First-principles data

compound & space group & theory & colour CIELAB (L*) & colour CIELAB (a*) & colour CIELAB (b*) & colour CIELAB (C*) \\
\hline
In$_{3}$HgK & I4mm, No. 107 & r²SCAN & 83 & -4 & 7 & 8 \\
Au$_{2}$Pd$_{4}$La$_{3}$ & C2/m, No. 12 & r²SCAN & 73 & -1 & -2 & 3 \\
TaNbPd2 & Pmmm & r²SCAN & 84 & -1 & 13 & 13 \\
Au$_{9}$Ag$_{2}$Sb & P4/mmm, No. 123 & r²SCAN & 85 & 3 & 9 & 10 \\